First-principles data

Calculations on HfNi5Si (No. 123) with r²SCAN yield an absorption of a small sphere in water (400 to 700 nm) of 12 μm²/μm³ and an absorption of a small sphere in water (700 to 1350 nm) of 2.5 μm²/μm³.
Calculations on Ca2MgZn4Al3 (P-4m2) with r²SCAN yield an absorption of a small sphere in water (400 to 700 nm) of 16 μm²/μm³ and an absorption of a small sphere in water (700 to 1350 nm) of 5.9 μm²/μm³.
Calculations on TbIrSi3 (I4mm) with r²SCAN yield an absorption of a small sphere in water (400 to 700 nm) of 11 μm²/μm³ and an absorption of a small sphere in water (700 to 1350 nm) of 4.7 μm²/μm³.
With r²SCAN, we obtain for ordered ScMg0.5Zn0.5Ga (No. 187) an absorption of a small sphere in water (400 to 700 nm) of 16 μm²/μm³ and an absorption of a small sphere in water (700 to 1350 nm) of 5.7 μm²/μm³.